According to r2SCAN+rVV10, Cu2Ga2TaSe5 (space group C2/m) has a volumetric mass density of 6.71 g cm⁻³, a decomposition energy ΔE$_d$ (compound minus competing phases) of 85 meV atom⁻¹, an E$_{coh}$ of 4.17 eV/atom and a N(E$_F$) of 0.13 per eV per atom.
At the r2SCAN+rVV10 level, Sc$_2$GeSe$_4$ (space group #227) shows a volumetric mass density of 4.45 g cm⁻³, a decomposition energy ΔE$_d$ (compound minus competing phases) of 87 meV atom⁻¹ and an E$_{coh}$ of 4.71 eV/atom.